Computed values

Within rev-vdW-DF2, a parallel bilayer of MgCl2 midway between AbC AbC and AbC BcA stacking (sites lettered from the bottom, anions in capitals) (remark: not checked against measurements) is found to have a ΔE relative to AbC AbC stacking of 9.77 meV per unit cell and a perpendicular distance between facing atomic planes of neighbouring layers of 3.192 Å.
Within rev-vdW-DF2, a parallel bilayer of CdI2-type ZnBr2 on SnSe2 midway between AbC AbC and AbC BcA stacking (sites lettered from the bottom, anions in capitals, strained to a common lattice) (remark: not checked against measurements; sensitive to the choice of valence shells) is found to have a ΔE relative to AbC AbC stacking of 16.95 meV per unit cell and a perpendicular distance between facing atomic planes of neighbouring layers of 3.312 Å.
1L CdCl2 on 1L ZrSe2 in parallel orientation with AbC BcA registry (sites lettered from the bottom, anions in capitals, strained to a common lattice) was studied in optB86b-vdW (remark: not checked against measurements; sensitive to the choice of valence shells), where its ΔE relative to AbC AbC stacking equals 11.42 meV per unit cell and its perpendicular distance between facing atomic planes of neighbouring layers equals 3.104 Å.
Within optB86b-vdW, a bilayer of BiTeCl (Cl-Bi-Te from the bottom) on BiTeCl (Te-Bi-Cl from the bottom) in AbC BcA stacking (sites lettered from the bottom, anions in capitals) (remark: not checked against measurements; sensitive to the choice of valence shells) is found to have a ΔE relative to AbC AbC stacking of -5.41 meV per unit cell and a perpendicular distance between facing atomic planes of neighbouring layers of 2.678 Å.
ZrSSe(Se-Zr-S)/ZrS2 in AbC BcA stacking, ZrSSe on top and its atoms listed from the bottom (sites lettered from the bottom, anions in capitals, strained to a common lattice) was studied in HSE06-D3(BJ) on r2SCAN+rVV10 geometries (remark: not checked against measurements; sensitive to the layer spacing, which this method didn't relax), where its ΔE relative to AbC AbC stacking equals 37.76 meV per unit cell.
a parallel bilayer of CdI2-type ZnBr2 in AbC BcA stacking (sites lettered from the bottom, anions in capitals) was studied in optB86b-vdW (remark: not checked against measurements; sensitive to the choice of valence shells), where its ΔE relative to AbC AbC stacking equals 2.46 meV per unit cell and its perpendicular distance between facing atomic planes of neighbouring layers equals 3.265 Å.
a vertically stacked bilayer of HfSSe over HfSe2 (HfSSe ordered Se-Hf-S from below) at the midway point between AbC AbC and AbC BcA stacking (sites lettered from the bottom, anions in capitals, strained to a common lattice) was studied in HSE06-D3(BJ) on r2SCAN+rVV10 geometries (remark: not checked against measurements; sensitive to the layer spacing, which this method didn't relax), where its ΔE relative to AbC AbC stacking equals 42.39 meV per unit cell.
an AbC CaB-derived SnSSe/SnS2 bilayer with the upper SnSSe layer translated by 5/12 of the long diagonal, S-Sn-Se from the bottom (sites lettered from the bottom, anions in capitals, strained to a common lattice, AbC AbC is at 1/3) was studied in r2SCAN+rVV10 (remark: not checked against measurements), where its ΔE relative to AbC AbC stacking equals 10.99 meV per unit cell, its perpendicular distance between facing atomic planes of neighbouring layers equals 3.105 Å and its electrostatic potential offset between vacuum plateaus (top minus bottom) equals 302.4 mV.